DFT results

r2SCAN+D3(BJ)-ATM run on Ca3Ag3AsP2 (space group P-62m), P-62m ordered phase, 44% dissimilar pairs finished: ΔE relative to the P-62m ordered structure (67% unlike pairs) = 3.925 meV/atom